First-principles data

| crystal | symmetry | system | functional | remark | result |
|---|---|---|---|---|---|
| monoclinic Au3 Cu1 Pd2 | C2/m, monoclinic | - | DFT (r2SCAN) | - | density of states within about 0.4 eV of the Fermi energy 0.411 states/eV per atom |
| BaSi2 | P6/mmm | - | r²SCAN+SOC | - | density of states within about 0.4 eV of the Fermi energy 0.527 states/eV per atom |
| monoclinic Hf3 Si8 Zr1 | Cm, monoclinic | - | DFT (PBEsol) | - | density of states within about 0.4 eV of the Fermi energy 0.277 states/eV per atom; G_Hill 101.5 GPa; Young's modulus (Voigt–Reuss–Hill average) 244.5 GPa; max. Γ phonon freq. (computed cell) 445.3 cm^-1; mixing energy relative to HfSi2 and ZrSi2 in the Cmcm structure -0.278 meV/atom; Poisson's ratio ν_H in the Hill approximation 0.205 |
| monoclinic Ni3 Sn2 | C2/m, monoclinic | tin-site aluminum (6-fold site), sublattice concentration 1/12 | DFT (PBEsol) | - | density of states within about 0.4 eV of the Fermi energy 0.556 states/eV per atom |
| cubic Al1 Pd1 | P213, cubic | - | N12 | - | density of states within about 0.4 eV of the Fermi energy 0.278 states/eV per atom |
| hexagonal Sn1 Ti2 | P63/mmc, hexagonal | tin-site palladium, 16.7% Pd-doped | DFT (PBEsol) | - | density of states within about 0.4 eV of the Fermi energy 1.065 states/eV per atom |
| L12 TiPd3 | - | palladium-site silicon, sublattice concentration 1/24 | DFT (PBEsol) | - | density of states within about 0.4 eV of the Fermi energy 1.047 states/eV per atom |
| L12 CrPt3 | - | chromium-site lithium, sublattice concentration 1/8 | BEEF-vdW | - | density of states within about 0.4 eV of the Fermi energy 1.142 states/eV per atom; electron spin polarization in an energy window around E_F 49.70 %; net spin magnetization integrated over the cell 18.04 μ_B; highest spin moment of any atom 2.767 μ_B |
| tetragonal O5 Sc2 V1 | I-4, tetragonal | vanadium-site tantalum (4-fold site), sublattice concentration 1/5 | DFT (PBEsol) | - | density of states within about 0.4 eV of the Fermi energy 0.242 states/eV per atom; electron spin polarization in an energy window around E_F 98.49 %; net spin magnetization integrated over the cell 5 μ_B; highest spin moment of any atom 0.965 μ_B |
| tetragonal Cr1 Ni1 Pt2 | P4/mmm, tetragonal | - | v2-sregTM | - | density of states within about 0.4 eV of the Fermi energy 1.077 states/eV per atom; electron spin polarization in an energy window around E_F 34.85 %; highest spin moment of any atom 2.754 μ_B |
| tetragonal caesium superoxide | - | neutral oxygen vacancy defect, 24-atom simulation cell | DFT (LDA) | - | density of states within about 0.4 eV of the Fermi energy 1.750 states/eV per atom |
| orthorhombic Fe1 Ni2 Pt3 | Cmmm, orthorhombic | - | hybrid DFT (HSE06) | doubtful: the cells may be in different spin or electronic states, so their differences needn't come from the stated change | density of states within about 0.4 eV of the Fermi energy 0.323 states/eV per atom; electron spin polarization in an energy window around E_F -28.98 %; highest spin moment of any atom 3.679 μ_B |